Simulation summary

compound & symmetry & functional & remark & ΔHf [eV atom⁻¹] \\
\hline
HfZr7C2N6 & Pm & revTPSS & doubtful: it includes the strain energy of another functional's geometry & -1.69 \\
HfPdSi & Pnma & PET-MAD-S 1.6 (machine-learned potential) & - & -0.98 \\
titanium tantalum silicide (TiTaSi4) & Pmma & PW91 & doubtful: it includes the strain energy of another functional's geometry & -0.37 \\
Cs2Rb2Au7Sn2 & R3m & DFT (PBE) & doubtful: it includes the strain energy of another functional's geometry & -0.34 \\
SrCa2AsBr3 & P4/mmm & PET-OMat-S (machine-learned potential) & - & -1.87 \\
Pb3Sn2SeTe4 & I4mm & AM05 & doubtful: it includes the strain energy of another functional's geometry & -0.36 \\
lithium hexafluorohafnate & P-31m & r2SCAN meta-GGA & doubtful: it includes the strain energy of another functional's geometry & -3.69 \\
AgBiO2 & Pmc21 & DFT (PBE) & doubtful & -0.69 \\
ordered In0.5Ga0.5P & Pmn2_1 & DFT (PBEsol) & - & -0.29 \\
TaNb3AsP3 & Cm & r2SCAN meta-GGA & - & -1.00 \\
Si2C3 & C2/m & DFT (PBEsol) & - & 0.59 \\
rhombohedral lanthanum gallate & - & DFT (PBE) & - & -2.65 \\